Formula	Space group	System	observed	Theory	Remark	Result
rhombohedral AuO$_2$Sb	R$\bar{3}$m, #166	at 2.5 GPa	-	DFT-PBEsol	-	average volume per atom 16.6 Å³/atom
Bi$_2$GeTe$_4$	-	free-standing 2D crystal, on the lattice of MnBi2Te4	-	vdW-DF	-	ionization energy 5.10 eV
rhombohedral CdMg$_3$SSe$_3$	R3m, #160	-	-	DFT (LDA)	-	average volume per atom 25.0 Å³/atom
rhombohedral GeMo$_2$SnTe$_6$	R3, #146	-	-	DFT-r2SCAN	doubtful: it includes the strain energy of another functional's geometry	ΔE$_f$ -0.06 eV/atom
tetragonal BiCuOSe	P4/nmm, #129	-1.6% uniaxial strain along [100]	-	DFT-PBE	doubtful	uniaxial stress (tension positive) -1.525 GPa
orthorhombic RuCoAl intermetallic	Cmcm, #63	-	-	SevenNet-0 (machine-learned potential)	-	average volume per atom 12.7 Å³/atom
trigonal Cd$_3$Hg$_3$SSe$_5$	P3m1, #156	-	-	DFT-PBE	-	ΔE$_f$ -0.41 eV/atom
monoclinic Br$_4$GePb	C2/m, #12	on the lattice of PbGeCl4	-	DFT-PBE	doubtful	orientationally averaged effective hole mass (harmonic average) 0.883 mₑ
cubic NbNiSi (niobium nickel silicide)	F$\bar{4}$3m, #216	-	-	DFT (LDA)	-	average volume per atom 14.4 Å³/atom
orthorhombic BeBrCl	Ima2, #46	-2% uniaxial strain along [001]	-	HSE06@PBE	-	calculated E$_g$ 7.02 eV
monoclinic Mn$_2$IrCo intermetallic	C2/m, #12	at 2.5 GPa	-	DFT (LDA)	not the ground state	net magnetization 0.00 μB per atom
tetragonal Zr$_2$Co$_2$In intermetallic	P4/mbm, #127	+3% uniaxial strain along [100]	-	SevenNet-l3i5 (machine-learned potential)	-	average volume per atom 17.4 Å³/atom
trigonal S$_5$SeZn$_6$	P3m1, #156	-3% biaxial strain in the (0001) plane, other dimensions held	-	GLLB-SC	-	electron band mass 0.20 mₑ
face-centered cubic Ag	-	-	density 10.5 g/cm³ (pure), a = 4.09 Å (fcc, in calcined multiphase oxide composite powder, XRD Rietveld refinement)	DFT-PBEsol	-	mass density 10.76 g cm⁻³; a-axis lattice constant 4.053 Å
La2ZnTi3O10	I-4m2	+0.8% biaxial strain in the (110) plane	-	DFT-PBE	-	a-axis lattice constant 3.845 Å; unit cell dimension c 27.62 Å; mass density 5.260 g cm⁻³; average nearest-neighbor distance ⟨d$_{NN}$⟩ 1.994 Å; smallest first-neighbour distance of oxygen 1.806 Å; distance from O to its farthest first-shell neighbor 1.981 Å
monoclinic AuP$_2$SbSe$_6$	C2, #5	-	-	r²SCAN+D3(BJ)	-	average volume per atom 25.5 Å³/atom